rock-salt CdS (Fm-3m) by SevenNet-0+D3(BJ) (machine-learned potential) → total energy per atom referenced to the zinc-blende (B3) structure 39.42 meV atom⁻¹